Simulation summary

Crystal; Case; Theory; Remark; Defect effective U parameter centered on charge state -2 [eV]
a Si vacancy near the interface of SiO2 on 4H-SiC(11-20); 2.3 Å into the 4H-SiC from interface 1, at a site bonded to 4 C; HISS; "one site in one model; the defect moves or rebonds away from this site; the same calculation in HSE06 missed its lab check"; 0.59